When Ga$_{3}$B$_{3}$N$_{5}$As (P3m1, #156) (+0.75% biaxial strain in the (0001) plane) is calculated with r2SCAN+rVV10, the near-Fermi-level density of states (DOS, window half-width ≈ 0.4 eV) is 0.105 states/eV per atom, the strain energy per atom is 1.278 meV/atom and the mean in-plane stress (negative in compression) is 3.410 GPa.
We ran PBE on Y2MnFeO6 (P4/mmm) (on the lattice of La2MnFeO6) and found that its magnetic moment per atom is 0.65 μB/atom.